DFT results

crystal; space group; functional; result
Zr3CCl8; #69; r2SCAN; "volumetric mass density 2.12 g/cc; signed distance to the hull of all other phases (positive above) 205 meV/atom; cohesive energy (E_coh) 4.70 eV/atom"
Zr2VW2ReO16; #2; G₀W₀@r²SCAN; calculated QP gap at the G0W0 level 2.42 eV
LaThC2; #166; r²SCAN+rVV10; "G-modulus 33 GPa; E 90 GPa"
TiV4O12; #148; r²SCAN+U; "volumetric mass density 2.80 g/cc; signed distance to the hull of all other phases (positive above) 25 meV/atom"